Calculations on a pair made of a vanadium-for-Si substitution and C on the Si site in 4H-silicon carbide (P63mc, no. 186) (4H polytype, charge state 0, S = 1/2, both on quasi-cubic Si sites, approximately C1 symmetry) with PBEsol on HSE06 geometries yield a total spin-up minus spin-down population of the C atoms of 0.02 electrons, a total spin-up minus spin-down population of the Si atoms of 0.09 electrons and a total spin-up minus spin-down population of the V atoms of 0.89 electrons.

With DD-PBE0 on HSE06 geometries, we obtain for In on C's site in C (Fd-3m) (charge 0, spin 1/2, about C3v symmetry) a total spin-up minus spin-down population of the C atoms of 0.92 electrons and a total spin-up minus spin-down population of the In atoms of 0.08 electrons.